Crystal; Case; Functional; Remark; Initial-state Ga 1s binding-energy shift (relative to its element's mean in the defect-free film) [eV]; Initial-state Ga 1s binding-energy shift (relative to the same atom without the defect) [eV]
amorphous Ga-Zn mixed oxide with a molar Ga-to-Zn ratio of 5:1; "Ga atom (bonded to 5 O; 3.79 Å from the defect) at interstitial H (charge -1; as a hydroxyl; nearest metals Ga at 2.4 Å, Ga at 2.5 Å, Zn at 2.8 Å, Ga at 2.9 Å and Ga at 3.0 Å)"; DFT-r2SCAN; "not checked against measurements; a learned potential made the glass; metals trap two of the electrons; includes a lasting rearrangement of the glass; without the cell's charged background, about 0.2 eV higher per unit of positive charge; with the core hole its sign may differ"; -0.24; -0.09
amorphous In-Ga mixed oxide with a molar In-to-Ga ratio of 1:5; "Ga atom (bonded to 5 O; to 4 O without the defect; 3.03 Å from the defect) at an O vacancy holding one H (charge +1; as H on metal; the missing O was bonded to 1 In and 2 Ga; nearest metals Ga at 1.8 Å, In at 2.3 Å, Ga at 3.0 Å, Ga at 3.6 Å and Ga at 3.7 Å)"; DFT-r2SCAN; "not checked against measurements; a learned potential made the glass; includes a lasting rearrangement of the glass; without the cell's charged background, about 0.2 eV higher per unit of positive charge; with the core hole its sign may differ"; 0.20; 0.54
amorphous oxide with a metal composition of In:Ga:Zn = 1:4:1; "Ga atom (bonded to 5 O; to 4 O without the defect; 3.96 Å from the defect) at interstitial H (charge -1; as H on metal; nearest metals Ga at 1.6 Å, Zn at 2.4 Å, Ga at 2.8 Å, Zn at 2.9 Å and Ga at 3.0 Å)"; DFT-r2SCAN; "not checked against measurements; a learned potential made the glass; usually not the lowest form at this charge; without the cell's charged background, about 0.2 eV higher per unit of positive charge; with the core hole its sign may differ"; 0.16; -0.38
amorphous Ga₂O₃; "Ga atom (bonded to 5 O; to 4 O without the defect; 2.38 Å from the defect) at interstitial H (charge -1; as a hydroxyl; nearest metals Ga at 2.4 Å, Ga at 2.6 Å, Ga at 2.6 Å, Ga at 2.7 Å and Ga at 2.8 Å)"; DFT-r2SCAN; "not checked against measurements; a learned potential made the glass; metals trap two of the electrons; includes a lasting rearrangement of the glass; without the cell's charged background, about 0.2 eV higher per unit of positive charge; with the core hole its sign may differ"; -0.28; -0.03